| compound | case | method | remark | result |
|---|---|---|---|---|
| gaseous Co(CO)(NO)(NCMe)⁻ | doublet, anion of: (acetonitrile)(carbonyl)(nitrosyl)cobalt | ωB97X-D3(BJ) | the ion is at best metastable | Hirshfeld atomic charge of Co -0.15 e; Hirshfeld partial charge on the carbonyl (CO) ligand -0.38 e; Hirshfeld charge on the nitrosyl ligand -0.46 e; Hirshfeld charge on the acetonitrile ligand 0.00 e; Hirshfeld spin density on Co -0.92; unpaired spin population on the carbon monoxide ligand from Hirshfeld analysis 0.38 |
| gaseous Co(CO)2(NO)(PH3)⁺ | doublet, cation of: dicarbonyl(nitrosyl)(phosphine)cobalt | ωB97X-D3(BJ) | - | Hirshfeld atomic charge of Co 0.14 e; net Hirshfeld charge of each carbonyl (CO) ligand 0.16 e; Hirshfeld charge on the nitrosyl ligand 0.18 e; net charge on coordinated phosphine from Hirshfeld population analysis 0.37 e; Hirshfeld spin density on Co 1.70; min. Hirshfeld spin pop., single carbonyl ligand 0.01 |
| gaseous Co(PF3)2⁻ | singlet, anion of: bis(trifluorophosphine)cobalt | ωB97X-D3(BJ) | a ground state's spin is unsure | Hirshfeld atomic charge of Co -0.23 e; Hirshfeld charge on each trifluorophosphine ligand -0.39 e |
| gaseous Co(NH2)(chd) | name: amido(1,3-cyclohexadiene)cobalt | ωB97X-D3(BJ) | a ground state's spin is unsure | Hirshfeld atomic charge of Co 0.24 e; Hirshfeld fragment charge of the amide (NH2) ligand -0.26 e; Hirshfeld charge on the 1,3-cyclohexadiene ligand 0.03 e; Hirshfeld spin density on Co 2.06; net spin population on the amido moiety in the Hirshfeld scheme 0.10; Hirshfeld spin population on the 1,3-cyclohexadiene ligand -0.16 |